Simulation summary

LC-ωPBE-D3(BJ)/SMD//B3LYP-D4 predicts that the aqueous Si-Si cleavage reaction between HF and the SiH₂(SiH₃)-SiH₃ cluster model of silicon (6 additional explicit water molecules, 1 M etchant, associative mechanism) (remark: this method missed its lab check) has a complexation free energy at 25 °C (reactant complex minus separated reactants) of 28.7 kJ/mol, a Gibbs activation energy ΔG‡ of TS1 measured from the separate reactants (2 H transfers with formation of the Si-F bond, 25 °C) of 88.0 kJ/mol, a ΔG(INT) vs. separated reactants (adduct, 25 °C) of 81.5 kJ/mol, a Gibbs energy ΔG of the second TS (silicon–silicon bond cleavage and hydrogen transfer) relative to the separate reactants at 25 °C of 118.3 kJ/mol and a Gibbs free energy of the product complex relative to the separated reactants at 25 °C of -33.0 kJ/mol.
PBEsol ΔSCF on r2SCAN+rVV10 geometries predicts that a C atom (in C4H12N2Sb; bonded to 3 H and N; one of 4 alike) of the adsorbed product of the step Si-H* + Sb(NMe2)3 → Si-Sb(NMe2)2* + HNMe2 on Si(100)-(2×1), with one H on each dimer atom (coverage 0.85 per nm²) (remark: its lab check passed, but had no case like this; the product may have lower forms; less sure, as electrons probably drifted into a level that the hole pulls down) has a C 1s binding energy (referenced to the vacuum level of the adsorbate-free surface, calibrated to one measured line) of 289.99 eV.
LAK on r2SCAN geometries predicts that GaAlAs₂ (P-4m2) at a substitutional Be doping level of 1.4×10²¹/cm³ (12.5% of Al positions) (ordered alloy, periodically repeated neutral dopants, lattice constants fixed at the undoped r2SCAN values, no SOC) (remark: the same calculation in HSE06 missed its lab check) has an increase in the optical gap ΔEg,opt (undoped host, rigid bands, equal hole density) of 0.330 eV, an optical m* (undoped host, RBA, same hole density p) of 0.526 m₀ and a rigid-band unscreened plasma energy of the pristine host at equal hole density of 1.89 eV.
LAK + Landauer transport predicts that Ti substituting for Al at the Σ5 (210)[001] symmetric tilt grain boundary in CsCl-type NiAl (2.73 solute atoms per nm²) (remark: the same calculation in r2SCAN missed its lab check on pure metals' clean boundaries; may not be converged) has a change in specific resistance relative to the clean grain boundary of 0.183 fΩ m², a specific resistance of 1.03 fΩ m², a mean reflection coefficient for electrons of 51.2 % and a specific Landauer conductance (per unit area) of 0.4950 ×10¹⁵ S/m².